Sc₂GaAlN₄ (C2/m), neutral N monovacancy (V_N) (next to 2 Al, 1 Ga and 3 Sc), 32-atom supercell, referenced to the pure elements; r2SCAN+SOC; formation energy E_f 4.15 eV
In₂Ga₃As₂Sb₃(100) (Imm2), 8.6 Å slab; HISS; ionization potential 5.12 eV